DFT results

optB88-vdW//rev-vdW-DF2 run on dissociation of adsorbed HCl into Cl and H adatoms on Si-terminated PtSi(011) (lattice constants b < a < c) (remark: the same calculation in rev-vdW-DF2 missed its lab check) finished: ETS − EIS, with the adsorbed reactant as initial state = 0.18 eV, transition-state energy referenced to the vapour-phase reactant = -0.10 eV
rev-vdW-DF2 run on the reaction RuO(chd)* → Ru(chd)* + O* on Ru(0001), chd: 1,3-cyclohexadiene (remark: this method missed its lab check; the barrier may be far too high, as the path may not begin at the reactant's lowest pose) finished: ETS − EIS, with the adsorbed reactant as initial state = 0.50 eV
rev-vdW-DF2 run on CHNH₂* → NH₂* + CH* on the Si-terminated TiSi(210) surface (b < c < a) (remark: this method missed its lab check) finished: ETS − EIS, with the adsorbed reactant as initial state = 1.10 eV
r2SCAN+rVV10//rev-vdW-DF2 run on dissociation of adsorbed TaF into adsorbed Ta and F on Si-terminated TaSi₂(10-12) (remark: the same calculation in rev-vdW-DF2 missed its lab check; the top lies below the separated reactants or products) finished: ETS − EIS, with the adsorbed reactant as initial state = 1.33 eV
rev-vdW-DF2 run on the reaction BHOC(CF3)(CHC(CF3)(O))* → BOC(CF3)(CHC(CF3)(O))* + H* on Rh(111) (remark: this method missed its lab check) finished: ETS − EIS, with the adsorbed reactant as initial state = 0.04 eV
r2SCAN+rVV10//rev-vdW-DF2 run on CNH₂* dissociation into NH₂* and C* on the Si-terminated Mo₃Si(110) surface (remark: the same calculation in rev-vdW-DF2 missed its lab check) finished: ETS − EIS, with the adsorbed reactant as initial state = 1.32 eV
optB88-vdW//rev-vdW-DF2 run on loss of one H atom from adsorbed CH₃CH(CH₃)OH to the N/Ti-terminated TiN(100) surface, leaving CH₃CH(CH₃)O* and H* (remark: the same calculation in rev-vdW-DF2 missed its lab check) finished: ETS − EIS, with the adsorbed reactant as initial state = 0.40 eV, transition-state energy referenced to the vapour-phase reactant = -0.53 eV
optB88-vdW//rev-vdW-DF2 run on elementary step H₂* → 2H* on the Pt(111) surface (remark: the same calculation in rev-vdW-DF2 missed its lab check; the path may rise further; probably too high; it probably has a faster way to split; only an estimate, as no saddle converged) finished: ETS − EIS, with the adsorbed reactant as initial state = 0.05 eV, transition-state energy referenced to the vapour-phase reactant = -0.02 eV
rev-vdW-DF2 run on the reaction MoCl5* → MoCl4* + Cl* on Mo(110) precovered with 5.3 NH per nm², 1.12 nm² cell (remark: this method missed its lab check on clean surfaces' barriers; the layer rearranges into a higher form than its reference, and a lower one may exist; an adsorbed state may be short-lived; it may split as it lands; further bonds break past the saddle) finished: ETS − EIS, with the adsorbed reactant as initial state = 0.09 eV
rev-vdW-DF2 run on CH₃NH₂* → CH₃* + NH₂* on Al-terminated Al₃Ta(110) (remark: this method missed its lab check) finished: ETS − EIS, with the adsorbed reactant as initial state = 1.87 eV, transition-state energy referenced to the vapour-phase reactant = 0.78 eV
RPBE//rev-vdW-DF2 run on SiCl₂N(CH₃)₂(ads) → SiClN(CH₃)₂(ads) + Cl(ads) on Si-terminated IrSi(011) (axes b < a < c) finished: ETS − EIS, with the adsorbed reactant as initial state = 0.36 eV
rev-vdW-DF2 run on reaction Ru(chd)(CO)* → Ru(CO)* + chd* on Al-terminated RuAl(100), chd: 1,3-cyclohexadiene (remark: this method missed its lab check; only an estimate, as no saddle converged) finished: ETS − EIS, with the adsorbed reactant as initial state = 1.82 eV
RPBE//rev-vdW-DF2 run on the reaction Al(CH3)2Cl* → Al(CH3)2* + Cl* on Al/Ni-terminated NiAl(110) (remark: the saddle has no imaginary mode on a rigid slab) finished: ETS − EIS, with the adsorbed reactant as initial state = 0.31 eV, transition-state energy referenced to the vapour-phase reactant = 0.05 eV
RPBE//rev-vdW-DF2 run on surface decomposition of MoOBr* to MoBr* + O* on the Si termination of tetragonal-phase MoSi₂(112) finished: ETS − EIS, with the adsorbed reactant as initial state = 1.12 eV
rev-vdW-DF2 run on scission of surface-bound AlH(CH₃) into surface-bound AlH and CH₃ on the Al/Sc termination of Al₃Sc(111) (remark: this method missed its lab check) finished: ETS − EIS, with the adsorbed reactant as initial state = 1.28 eV
optB88-vdW//rev-vdW-DF2 run on elementary step Si(CH₃)₂* + * → SiCH₃* + CH₃* on W(110) (remark: the same calculation in rev-vdW-DF2 missed its lab check) finished: ETS − EIS, with the adsorbed reactant as initial state = 0.16 eV
rev-vdW-DF2 run on loss of one H atom from adsorbed AlH(CH₂CHCH₂) to the Al/Rh-terminated RhAl(110) surface, leaving Al(CH₂CHCH₂)* and H* (remark: this method missed its lab check) finished: ETS − EIS, with the adsorbed reactant as initial state = 0.03 eV
RPBE//rev-vdW-DF2 run on scission of surface-bound Hf(NH₂)Cl₂ into surface-bound HfCl₂ and NH₂ on the Hf/N termination of HfN(100) finished: ETS − EIS, with the adsorbed reactant as initial state = 0.92 eV
rev-vdW-DF2 run on elementary step AlHCl₂* + * → AlHCl* + Cl* on θ-CuAl₂(001) with Al termination (remark: this method missed its lab check) finished: ETS − EIS, with the adsorbed reactant as initial state = 0.23 eV, transition-state energy referenced to the vapour-phase reactant = -1.49 eV
rev-vdW-DF2 run on the reaction SiFI* → SiI* + F* on Si-terminated C49-TiSi2(021) (axes a < c < b) (remark: this method missed its lab check) finished: ETS − EIS, with the adsorbed reactant as initial state = 0.78 eV
r2SCAN+rVV10//rev-vdW-DF2 run on decomposition of CH₃N* to CH₃* + N* on the Mo/N-terminated (001) surface of β-Mo₂N (remark: the same calculation in rev-vdW-DF2 missed its lab check) finished: ETS − EIS, with the adsorbed reactant as initial state = 1.02 eV
optB88-vdW//rev-vdW-DF2 run on scission of surface-bound CH₂NH₂ into surface-bound CH₂ and NH₂ on the Ni/Si termination of NiSi(111) (remark: the same calculation in rev-vdW-DF2 missed its lab check) finished: ETS − EIS, with the adsorbed reactant as initial state = 1.07 eV
r2SCAN+rVV10//rev-vdW-DF2 run on dissociation of adsorbed cyclo[CH₂CH₂CH₂CH₂CHCH] into cyclo[CH₂CH₂CH₂CHCHCH]* and H* on Ir(211) (remark: the same calculation in rev-vdW-DF2 missed its lab check) finished: ETS − EIS, with the adsorbed reactant as initial state = 0.16 eV, transition-state energy referenced to the vapour-phase reactant = -2.32 eV
optB88-vdW//rev-vdW-DF2 run on the reaction CHCHCHCHCH* → CHCHCHCHC* + H* on Co(0001) (remark: the same calculation in rev-vdW-DF2 missed its lab check) finished: ETS − EIS, with the adsorbed reactant as initial state = 0.32 eV